Simulation summary

| crystal | symmetry | system | method | remark | result | measured |
|---|---|---|---|---|---|---|
| tetragonal magnesium cobalt hydride | - | iridium substitutional on cobalt (Ir_{Co}), 1/8 substitution | B3LYP | - | calculated maximum gap around the Fermi energy 1.734 eV; calculated electronic gap between occupied and empty levels 1.734 eV | undoped Mg2CoH5 (P4/nmm): band gap 2.0 eV (empty Mg p-states to valence band edge, X-ray absorption and emission) |
| Ir4Sb3AsS4 | R3, rhombohedral | - | rSCAN | doubtful: it includes the strain energy of another functional's geometry | formation enthalpy -0.6 eV/atom | - |
| Mg4Ag3In | P4/mmm, tetragonal | gallium substitutional on indium (Ga_{In}), 1/4 substitution | hybrid DFT (HSE06) | - | average DOS within approximately ±0.4 eV of the Fermi level 0.235 states/eV per atom | - |
| Y6Pt13Ga4 | Im-3m, cubic | gold substitutional on platinum (Au_{Pt}) (next to 6 Y), 1/26 substitution | SevenNet-0 (machine-learned potential) | - | substitution energy 0.3 eV | - |
| Nb5In(101) | P4/mmm, tetragonal | slab thickness = 9.6 Å | r2SCAN+SOC | - | vacuum work function 3.6 eV | - |
| RhCoPt2(11-20) | R-3m, rhombohedral | slab thickness = 4.0 Å | HSEsol | doubtful: the cells may be in different spin or electronic states, so their differences needn't come from the stated change | net magnetic moment μ 1.1 μ_B/atom | - |
| uranium dibismuthide(100) | P4/nmm, tetragonal | slab thickness = 4.4 Å | DFT-PBEsol | not the ground state | surface energy 0.9 J m-2 | - |
| Ta5W6Mo | Immm, orthorhombic | - | HSEsol | - | average DOS within approximately ±0.4 eV of the Fermi level 0.549 states/eV per atom | - |
| HfZr4C4N | I4/mmm, tetragonal | - | DFT-PBEsol | - | volume per atom 12 Å3/atom | - |
| InAlS2 | C2/m, monoclinic | iodine substitutional on sulfur (I_{S}) (2-fold site), 1/16 substitution | DFT-PBEsol | - | average DOS within approximately ±0.4 eV of the Fermi level 0.056 states/eV per atom | - |
| Cd3O2Cl2(001) | P21/c, monoclinic | slab thickness = 8.9 Å | r2SCAN+D4 | - | calculated direct band gap 2.164 eV | - |
| RuCo2Ni2Al5 | Cm, monoclinic | - | MACE-MPA-0 (machine-learned potential) | - | formation enthalpy -0.6 eV/atom | - |